Computed values

formula	symmetry	case	method	remark	result
the gas-phase reaction YBr3 + NH3 → YBr2(NH2) + HBr	-	-	CCSD(T)//PBE0-D3(BJ)	not checked against measurements	enthalpy change of the reaction at 298 K 110.5 kJ mol⁻¹
gas-phase dissociation SnMe(OH)2⁺ → Sn(OH)2⁺ + CH3	-	-	ωB97M-V//ωB97X-D3(BJ)	not checked against measurements	dissociation energy at 0 K 3.05 eV
W(110) (clean surface)	-	bis(tert-butylimido)bis(dimethylamido)molybdenum adsorbed on a full inhibitor layer of acetylacetone (enol) (bound by Hacac → C5H7O2* + ½ H2; 2.7 per nm²), less one molecule per cell,, 1.48 nm² supercell, gas pressure 10 Pa	transition-state theory on rev-vdW-DF2//r2SCAN+rVV10	not checked against measurements; the inhibitors move aside, over an unknown barrier; with estimated vibrations	log10 of the equilibrium fractional coverage by the intact molecule at 250 °C, ignoring reactions -16.8
amorphous WO3 with 4.1 OH per nm² (a model of tungsten's native oxide) versus methylated amorphous SiO2 (a model of SiOCH), with 2.8 Si-CH3 and 1.4 OH per nm²	-	initial uptake of bis(ethylcyclopentadienyl)ruthenium after the inhibitor trimethoxy(propyl)silane (100 Pa; a layer with a one-molecule gap in each cell wherever it stays), precursor partial pressure 10 Pa	transition-state theory on HSE06-D3(BJ)//r2SCAN+rVV10 (no better than guessing on published processes)	r2SCAN+rVV10 missed its lab check on sticking probabilities; first steps on ideal surfaces, not a film's selectivity; one patch of a glass that a learned potential made; the slab may have a lower form; this approach missed its lab check on selectivity; uptake on SiOCH may be too high; uptake on oxidised W is rough	decimal log of the ratio of uptake rates on oxidized W and on SiOCH at 250 °C 10.4; decimal log of the ratio of uptake rates on oxidized W and on SiOCH at 350 °C 8.5
amorphous InGaZnO4 (cooled at 270 K/ps)	-	Zn atom (neighbours O at 1.88, 1.92, 1.98 and 2.11 Å; nearest metal Zn at 3.00 Å), defect-free, quenched sample 7	r2SCAN	not checked against measurements; a learned potential made the glass	Zn 1s XPS binding energy shift (initial-state approximation) referenced to the mean of all Zn sites in the defect-free film 0.03 eV
oxygen vacancy in amorphous In–Zn–O (In:Zn = 5:1)	-	sample #6 (174 atoms), Fermi level at the CBM, relative to ½O<sub>2</sub>	DD-PBE0	a learned potential made the glass; not checked against measurements	formation energy E^f[X^q] of the lowest-energy site, q = +2 1.83 eV; formation energy E^f[X^q] of the lowest-energy site, q = 0 2.80 eV
clean monoclinic ZrO<sub>2</sub>(-111) surface	-	O atom (bonded to C, and to Zr of the surface) of intact adsorbed acetic acid, surface coverage 0.75 nm⁻²	HSE06 ΔSCF on r2SCAN+rVV10 geometries	not checked against measurements; at best metastable, as a reacted form is lower	O 1s binding energy shift relative to O bonded to C in gas-phase AcOH -1.87 eV
Ir(cyclo-CH<sub>2</sub>CHCHCHCHCH)* → Ir* + cyclo-CH<sub>2</sub>CHCHCHCHCH* on Ir(211)	-	-	r2SCAN+rVV10//rev-vdW-DF2	the same calculation in rev-vdW-DF2 missed its lab check; a lower path, on which other bonds change too, may exist	E<sub>a</sub> from the adsorbed reactant 0.91 eV
3C-carborundum	F-43m	nickel on the silicon site (Ni<sub>Si</sub>), net spin moment: 1 μB for charge +1, 2 μB for charge 0	HISS	such barriers missed their lab check, and real ones can be far lower	Marcus barrier for valence-band hole capture by the 0 charge state 0.05 eV
interstitial H in amorphous Ga-Zn oxide (Ga:Zn = 5:1)	-	174-atom sample no. 7, Fermi level at the conduction band minimum, against ½H2	HISS	a learned potential made the glass; not checked against measurements	formation energy E^f[X^q] of the lowest-energy site, q = +1 0.39 eV; E<sub>form</sub> at the most stable site (q = -1, hydride only for q = -1) 0.20 eV
amorphous ternary oxide containing gallium and zinc in a mole ratio of 2 to 1	-	Zn atom (neighbours O at 1.92, 1.97, 2.00 and 2.02 Å; nearest metal Zn at 3.08 Å; 4.44 Å from the defect) at an O vacancy (charge +1; the missing O was bonded to 2 Ga and 1 Zn; nearest metals Ga at 1.9 Å, Zn at 2.3 Å, Ga at 2.4 Å, Ga at 2.9 Å and Ga at 3.3 Å)	LAK on r2SCAN geometries	a learned potential made the glass; this form is never the stable one in HSE06	s-like net spin within the atom's PAW radius 0.005 electrons; p-projected spin density integrated over the atomic PAW sphere 0.003 electrons; local d spin magnetization in the PAW sphere 0.002 electrons
reaction 3/2 Al(C2H5)3(g) + 1/2 [RhCl(CO)2]2(g) → RhAl(s) + 1/2 Al(C2H5)Cl2(g) + 2 C2H4(g) + 2 C2H6(g) + 2 CO(g)	-	-	rev-vdW-DF2	this method missed its lab check, putting depositions too far uphill	ΔE<sub>elec</sub> of reaction -1.40 eV; Gibbs free energy of reaction at 200 °C and 1 bar partial pressure of each gas -4.37 eV; Gibbs free energy of reaction at 300 °C and 1 bar partial pressure of each gas -4.94 eV; Gibbs free energy of reaction at 400 °C and 1 bar partial pressure of each gas -5.50 eV
tetragonal PbTiO3	P4mm	Cu on Ti's site	HSE06	this method missed its lab check on levels	emission FWHM at room temperature for hole capture in charge state -3 0.68 eV
surface reaction Ti(CH3)I3(ads) + H(ads) → TiI3(ads) + CH4(ads) on γ-TiAl(110), Al-terminated	-	-	r2SCAN+rVV10//rev-vdW-DF2	the same calculation in rev-vdW-DF2 missed its lab check; the slab's lower magnetic state isn't used	activation energy relative to the separately adsorbed reactants 1.63 eV
gas-phase dipolar dissociation e⁻ + [LiF]2 → LiF⁺ + LiF⁻ + e⁻	-	-	B2GP-PLYP-D3(BJ)//ωB97X-D3(BJ)	not checked against measurements	0 K thermochemical limit for the reaction 13.26 eV
pristine RuAl(110)	-	surface Ru atom (bonded to H, 6 Al and 4 Ru, and to C and Pt of the adsorbate; 0.2 Å above the adsorbate-free surface's top heavy atom) beside reacted Pt(MeCp)Me3 (split into C8H12Pt (on Al and Ru), CH3 (on Al and Ru) and H (on Ru)), surface coverage 1.00 nm⁻²	r2SCAN+rVV10	other products may be lower	Ru(surface)-Pt(adsorbate) bond distance 2.68 Å